| formula | case | theory | remark | initial-state O 1s core-level binding energy shift relative to the O average in the defect-free film [eV] | initial-state ΔBE(O 1s) vs. the same atom without the defect [eV] |
|---|---|---|---|---|---|
| melt-quenched amorphous InGaZnO<sub>4</sub> (quench rate 270 K/ps) | O atom (bonded to 3 In and 1 Ga; 3.94 Å from the defect) at an O vacancy (charge 0; the missing O was bonded to 2 In and 2 Zn; nearest metals Zn at 1.7 Å, In at 1.9 Å, In at 2.1 Å, Zn at 2.6 Å and Zn at 3.2 Å) | r2SCAN meta-GGA | not checked against measurements; a learned potential made the glass; with the core hole its sign may differ | 0.36 | -0.07 |
| amorphous Ga-Zn oxide (Ga:Zn = 2:1) | O atom (bonded to 2 Ga and 1 Zn; 2.83 Å from the defect) at an O vacancy holding one H (charge -1; as H on metal; the missing O was bonded to 2 Ga and 1 Zn; nearest metals Ga at 1.4 Å, Zn at 1.5 Å, Ga at 2.1 Å, Zn at 3.1 Å and Ga at 3.3 Å) | r2SCAN meta-GGA | not checked against measurements; a learned potential made the glass; metals trap two of the electrons, and in HSE06 such forms are almost never as stable as charge +1; without the cell's charged background, about 0.2 eV higher per unit of positive charge; with the core hole its sign may differ | -0.28 | -0.05 |